According to r2SCAN, Co₃Al₂Si (P3̄m1) has a density of 6.53 g/cm³, an energy relative to competing phases of 3 meV atom⁻¹, a cohesion energy of 4.86 eV atom⁻¹ and a total density of states (TDOS) at EF of 0.32 per eV per atom.
At the r2SCAN level, Pt₅GeSb (P4/mmm) shows a density of 16.74 g/cm³, an energy relative to competing phases of 56 meV atom⁻¹, a cohesion energy of 5.25 eV atom⁻¹ and a total density of states (TDOS) at EF of 0.46 per eV per atom.
At the r²SCAN+rVV10 level, Al23O7 (P3m1) shows a density of 3.08 g/cm³, an energy relative to competing phases of 82 meV atom⁻¹, a cohesion energy of 4.76 eV atom⁻¹ and a total density of states (TDOS) at EF of 0.21 per eV per atom.
At the r2SCAN level, Zr₈AgAl₂Bi₄N₄ (Pm) shows a density of 8.00 g/cm³, an energy relative to competing phases of 147 meV atom⁻¹, a cohesion energy of 5.34 eV atom⁻¹ and a total density of states (TDOS) at EF of 0.42 per eV per atom.
According to r²SCAN+rVV10, PtInTe (Pbca) has a density of 10.64 g/cm³, an energy relative to competing phases of -23 meV atom⁻¹, a cohesion energy of 4.30 eV atom⁻¹ and a total density of states (TDOS) at EF of 0.04 per eV per atom.
At the r2SCAN level, Ag₂CdGeSe₂S₂ (Fmm2) shows a density of 5.24 g/cm³, an energy relative to competing phases of 17 meV atom⁻¹ and a cohesion energy of 3.10 eV atom⁻¹.
According to r2SCAN, Fe₂CoSn (Cmcm) has a density of 8.52 g/cm³, an energy relative to competing phases of 187 meV atom⁻¹, a cohesion energy of 4.27 eV atom⁻¹ and a total density of states (TDOS) at EF of 0.44 per eV per atom.
At the PBEsol level, Sc3Ti2Ge3 (P63/mcm) shows a density of 5.25 g/cm³, an energy relative to competing phases of 3 meV atom⁻¹ and a total density of states (TDOS) at EF of 0.90 per eV per atom.
According to r2SCAN, Sr₁₂GeAs₃N₄ (P2₁/m) has a density of 4.39 g/cm³, an energy relative to competing phases of 17 meV atom⁻¹, a cohesion energy of 3.64 eV atom⁻¹ and a total density of states (TDOS) at EF of 0.28 per eV per atom.
According to r²SCAN+rVV10, BiGaO₃ (Pcca) has a density of 7.90 g/cm³, an energy relative to competing phases of 16 meV atom⁻¹ and a cohesion energy of 4.53 eV atom⁻¹.
According to r2SCAN, Ba2Pd3PtTl2In2 (Pm) has a density of 9.36 g/cm³, an energy relative to competing phases of 18 meV atom⁻¹, a cohesion energy of 3.72 eV atom⁻¹ and a total density of states (TDOS) at EF of 0.59 per eV per atom.
According to PBEsol, Mg₈OsAu₈Sn₁₀ (I4̄m2) has a density of 8.73 g/cm³ and a total density of states (TDOS) at EF of 0.42 per eV per atom.